First-principles data

Crystal & Space group & System & Functional & Remark & Result \\
\hline
Au₅Cu₃ & I4mm & at 4 gigapascals & HSE06 & - & calculated bandgap 0.00 eV \\
Ta2MnAu9 & P4/mmm & - & HSE06 & doubtful & ΔH_f 0.12 eV atom⁻¹ \\
In₅GaP₅Sb & Pmm2 & - & GFN1-xTB (tight binding) & without LO-TO splitting & maximum zone-center phonon frequency (no LO-TO splitting) 354 1/cm \\
C₆H₈O₄ & P1 & at 3 gigapascals & TASK & doubtful: the cell's symmetry or starting geometry may have kept it from a lower structure & conduction-band effective mass 2.65 m_0 \\
Li₂ZnTi₃O₈ & P2₁3 & - & r2SCAN50 & - & calculated bandgap 8.44 eV \\
Lu2TeS & R-3m & - & r2SCAN & - & ΔH_f -1.69 eV atom⁻¹ \\
Cr₇Ni & Im-3m & - & PBEsol & doubtful & crystal density 7.832 g cm⁻³; avg. NN distance r_NN 2.441 Å; a-axis lattice constant 5.638 Å; avg. NN distance at the Cr site (8 neighbors) 2.441 Å \\
MoS₂ & P-6m2 & - & GW (G₀W₀@r2SCAN) & - & calculated smallest direct gap 2.173 eV; median optical excitation energy 4.719 eV \\
Pt₂NiAl₃ & P4/mmm & - & HSE06 & - & D(E) averaged from about 0.2 eV below to about 0.2 eV above E_F 0.255 states/eV per atom \\
Ti3Co2Si3 & Cmcm & +2.4% uniaxial strain along [010] & r2SCAN & - & atomic volume 13.6 Å3/atom \\
V₂RuPt & Cmmm & - & r2SCAN & - & ΔH_f -0.46 eV atom⁻¹ \\
CoPd₅ & P-6m2 & (0001) in-plane biaxial strain of +1.6%, no out-of-plane cell relaxation & PBEsol & - & magnetic moment 0.63 Bohr magnetons per atom \\
Zn₂CoSn & P6₃/mmc & - & r2SCAN & - & D(E) averaged from about 0.2 eV below to about 0.2 eV above E_F 0.339 states/eV per atom \\
ordered Na₀.₅Li₀.₅VSe₁.₅S₀.₅ & C2/m & +1.5% (001) biaxial strain & r2SCAN & - & conduction-band effective mass 0.89 m_0 \\
CaAuBi & P63mc & -1.5% biaxial strain in the (0001) plane & PET-MAD-S 1.6 (machine-learned potential) & - & E(ε) − E(0) 4.837 meV per atom; ⟨σ_∥⟩ (tension positive) -2.004 GPa \\
NbTiN & P4/nmm & - & PBEsol+DMFT & - & largest screened d-shell local moment in the paramagnetic phase 0.094 μ_B; highest instantaneous on-site magnetic moment of the d electrons 1.638 μ_B; mass enhancement m*/m 1.156 \\
ordered Sn₂CdS₁.₅Te₁.₅ & P3m1 & at the lattice parameters of Sn₄Ge₂S₃Te₃ & mBEEF & - & D(E) averaged from about 0.4 eV below to about 0.4 eV above E_F 0.123 states/eV per atom \\
CaSeO₃ & P2₁/c & - & GW (G₀W₀@PBEsol) & - & calculated bandgap 6.29 eV \\
ordered Sn₁.₅Si₁.₅N₄ & Pm & - & PET-OMAD-S (machine-learned potential) & - & atomic volume 13.2 Å3/atom \\
Rb₂NiF₅ & P4/mmm & spin-restricted & r2SCAN & - & D(E) averaged from about 0.4 eV below to about 0.4 eV above E_F 0.133 states/eV per atom; total energy relative to the FM-initialised calculation 208.2 meV per Ni atom \\
BaHfPb₂O₆ & P4mm & - & PBEsol & - & ΔH_f -2.14 eV atom⁻¹ \\
Ca₃Fe₂O₆ & R-3c & - & r2SCAN & - & D(E) averaged from about 0.4 eV below to about 0.4 eV above E_F 0.296 states/eV per atom; DOS spin polarization near E_F -96.93 %; maximum local spin moment 3.928 μ_B \\
Hg₇Se₆Te & R3m & at 1.5 gigapascals & r2SCAN & - & atomic volume 29.6 Å3/atom \\
MnCr₂SiSe₆ & R3 & +1% (0001) biaxial strain & PBEsol & - & magnetic moment 0.94 Bohr magnetons per atom \\